Calculated properties

Within r2SCAN, an O atom (bonded to 3 In and 1 Ga at 1.91 to 2.33 Å) in amorphous InGaZnO4 (pristine, quenched model 6) (remark: such values missed their lab check; a learned potential made the glass) is found to have a ¹⁷O C_Q of 2.49 MHz and a η_Q of 0.57.